tetragonal Zn2Pt3V(110) surface in P4/mmm, no. 123, thickness t = 7.8 Å
functional: HSE06
E_vac − EF: 4.74 eV

cubic FeCo(110) surface in Pm-3m, no. 221, thickness t = 7.9 Å
functional: r2SCAN
E_vac − EF: 4.92 eV

monoclinic Cu5Pt7(010) surface in C2/m, no. 12, thickness t = 8.1 Å
functional: HSE06
E_vac − EF: 4.92 eV

tetragonal Zn5AuPd4(110) surface in P4/mmm, no. 123, thickness t = 8.1 Å
functional: PBEsol
E_vac − EF: 4.68 eV

orthorhombic Ni2TaTe2 in Pnma, no. 62, 2D form, 2-layer
functional: HSE06+D3(BJ)
E_vac − EF: 4.54 eV

tetragonal Bi2HgSn2(100) surface in P4/mbm, no. 127, thickness t = 12.9 Å
functional: vdW-DF-cx
E_vac − EF: 3.81 eV

tetragonal NiSrSi3(100) surface in I4mm, no. 107, thickness t = 10.4 Å
functional: r2SCAN
E_vac − EF: 3.69 eV

Ti2Rh3Cu, (10-10) film, about 7 Å thick ({211} on the underlying cubic axes), with Au for the outermost Cu
functional: r2SCAN
E_vac − EF: 4.20 eV

MgLaPd2Al in P4/nmm, (100) surface, 12.8 Å film
functional: PBEsol
E_vac − EF: 3.50 eV

orthorhombic V5Ti(100) surface in Cmmm, no. 65, thickness t = 8.6 Å
functional: r²SCAN+D3(BJ)
E_vac − EF: 4.86 eV

AlCuCa, (100)-cut slab, roughly 14 angstroms thick, using the ordered phase's crystallographic axes, outermost copper atoms replaced by silver
functional: HSE06
E_vac − EF: 3.88 eV

orthorhombic Sn5In2(100) surface in Immm, no. 71, thickness t = 8.5 Å
functional: GAM
E_vac − EF: 3.80 eV